Computed values

Formula & Space group & System & Theory & Remark & Result \\
\hline
amorphous SiO$_2$ with 4.1 OH/nm² & - & reaction O-H* + RuCp2 → O-Ru(C5H5)* + CpH (RuCp2 = bis(cyclopentadienyl)ruthenium), at a gas pressure of 10 Pa, in a 1.45 nm² simulation cell & transition-state theory on optB88-vdW//r²SCAN+rVV10 & not checked against measurements; includes a surface proton's move; one patch of a glass that a learned potential made; the reference surface relaxed to a lower form; the slab has a lower form & k$_B$ T² d ln k$_{des}$/dT for the gaseous product at 250 °C 0.97 eV; common logarithm of k$_{des}$ in s⁻¹ for the volatile product at 250 °C 8.6 \\
amorphous Ga-Zn oxide (Ga:Zn = 1:1) & - & O atom (bonded to 1 Ga and 3 Zn; 3.47 Å from the defect) at an O vacancy (charge +2; the missing O was bonded to 2 Ga and 2 Zn; nearest metals Ga at 2.5 Å, Zn at 2.6 Å, Zn at 3.0 Å, Ga at 3.1 Å and Zn at 3.1 Å) & LAK on r²SCAN geometries & such values missed their lab check; a learned potential made the glass & ¹⁷O quadrupole coupling constant (C_Q) 2.09 MHz \\
the reaction CH2N* → CH2* + N* on Al-terminated Al3Ta(110) & - & - & rev-vdW-DF2 & not checked against measurements & ΔE$_{rxn}$ (species adsorbed separately) -0.11 eV \\
dissociation step *Ru(C$_2$H$_5$)Cl(CO)$_3$ → *RuCl(CO)$_3$ + *C$_2$H$_5$ on the (0001) facet of Ru & - & - & harmonic transition-state theory on optB88-vdW//rev-vdW-DF2 & the same calculation in rev-vdW-DF2 missed its lab check on barriers; only an estimate, as no saddle converged & 300 °C reverse rate constant per site at unit coverages, log10(k/s⁻¹) -3.7 \\
gaseous quartet Rh(NH2NH)F5 & - & - & ωB97X-D3(BJ) & a species has a lower, rearranged form; a species is a high-lying quartet, not what would really form & electric dipole magnitude 8.55 D \\
cubic In$_2$O$_3$ & - & Cu at the In position, In site in a shell of 6 O, mean radius 2.18 Å, charge states +1 and 0 with net moments of 3 μB and 2 μB respectively & HISS & the spin is unsure & configuration coordinate displacement ΔQ for the +1/0 transition 3.25 amu^½ Å; ΔR$_{max}$ between charge states +1 and 0 0.27 Å \\
AlSb & F$\bar{4}$3m & (111) coherent twin boundary, ortho-twin, ε$_⊥$ = −3%, work term at constant σ$_⊥$ included & PBEsol on r²SCAN geometries & - & −eΔφ across the fault, going toward the cation face (φ = electrostatic potential) 0.008 eV \\
the reaction AlClF* → AlCl* + F* on Al-terminated RuAl(100) & - & - & r²SCAN+rVV10//rev-vdW-DF2 & this method puts whole depositions too far uphill & ΔE$_{rxn}$ (species adsorbed separately) 0.56 eV \\
In-Ga-Zn oxide (amorphous, 3:1:1 metal atomic ratio) & - & Zn atom (bonded to 4 O; 3.74 Å from the defect) at interstitial H (charge -1; as a hydroxyl; nearest metals In at 2.6 Å, In at 2.6 Å, In at 3.2 Å, Ga at 3.3 Å and Zn at 3.7 Å) & LAK on r²SCAN geometries & such values missed their lab check; a learned potential made the glass; metals trap two of the electrons, and in HSE06 such forms are almost never as stable as charge +1 & ⁶⁷Zn quadrupolar coupling constant C_Q 33.5 MHz \\
Al/Sb co-substituted anatase TiO$_2$ with 2 Al and 2 Sb on the Ti sublattice per 8 f.u. & - & most stable ordering identified (C2/m), optimized at zero stress & r²SCAN+rVV10 & not checked against measurements & largest O displacement magnitude u$_{max}$ from ideal positions 0.07 Å \\
heavily antimony-doped SnO$_2$ (P42/mnm) with 2.08% tin-site substitution (5.7×10²⁰ cm⁻³) & - & neutral dopants on a regular lattice, r2SCAN cell of the dopant-free crystal, SOC off & LAK on r²SCAN geometries & the same calculation in HSE06 missed its lab check & height of the Fermi level above the valence band top 2.955 eV; absorption-edge blueshift 0.899 eV; electron optical effective mass 0.352 m_0; unscreened plasma frequency 1.50 eV \\
orthorhombic (Pca2_1) Hf$_{0.5}$Zr$_{0.5}$O$_2$(111) ferroelectric capacitor with Ru(0001) electrodes at zero bias & - & 6 cation planes thick, ordered alloy, hcp Ru strained to fit the film, abrupt single-domain model, polarization counted from cubic fluorite, with Nb in place of all the outermost cations and 1/2 O added for each outermost cation at its top interface, polarized toward the top interface & PBEsol on r²SCAN+rVV10 geometries & not checked against measurements; the film became distorted at an interface & shift in the top-electrode electron injection barrier, referenced to the stoichiometric interface -0.22 eV \\
clean (0001) surface of cobalt & - & inhibitor layer of bis(dimethylamino)dimethylsilane (bound by SiMe2(NMe2)2 → SiC6H17N2* + ½ H2), surface cell area 1.47 nm² & RPBE//r²SCAN+rVV10 & r2SCAN+rVV10 missed its lab check on layers' densities and losses; another form might fill its gaps & full-layer coverage, until sites run out or further molecules gain over 0.5 eV less than the first 0.7 molecules per nm² \\
tantalum–bismuth neutral-atom pair in isolation & - & lowest electronic state found, relative to the separated-atom limit & scalar-relativistic LDA & not checked against measurements; lacks spin-orbit coupling, which matters here & pair interaction energy at an interatomic distance of 2 Å 0.966 eV; pair interaction energy at an interatomic distance of 2.2 Å -2.683 eV; pair interaction energy at an interatomic distance of 2.4 Å -3.874 eV \\
gas-phase dissociative ionization e⁻ + InMe3(SMe2) → InMe3 + Me2S⁺ + 2 e⁻ & - & - & PBE0-D3(BJ)//ωB97X-D3(BJ) & not checked against measurements & 0 K thermochemical threshold energy 9.01 eV \\
gaseous Al2Me6 & - & name: trimethylaluminium dimer & ωB97X-D3(BJ) & - & zero-point energy 5.921 eV \\